DFT results

When gaseous Rh(N(CH3)2)Cl2 is calculated with ωB97M-V//ωB97X-D3(BJ) (remark: a ground state's spin is unsure), the spin multiplicity M of the ground electronic state is 3.
When gaseous CoH(OH)Cl2 is calculated with ωB97M-V//ωB97X-D3(BJ) (remark: a species has a lower, rearranged form), the spin multiplicity M of the ground electronic state is 2.